TASK predicts that a C dangling bond (three Si back bonds) near the interface of SiO2 with the polar faces of 4H-SiC (0.9 Å deep in 4H-SiC, interface 2, C-face (000-1) 4H-SiC/SiO2) (remark: one site in one model; one charge is only metastable; the same calculation in HSE06 failed its lab check) has a transition level above valence band of 4H-SiC (+1/0) of -0.32 eV.